Calculated properties

r²SCAN+rVV10 gives Fm-3m Ni(100) on Pnma NdBO3(101) (remark: this method failed a lab check: work of separation) a work per unit area to separate the interface into two free surfaces of 1.36 J m-2.

r²SCAN+rVV10 gives a Ta2AlC(0001)/Ag2BaSnS4(010) stack (remark: this method failed a lab check: work of separation) a work per unit area to separate the interface into two free surfaces of 2.84 J m-2.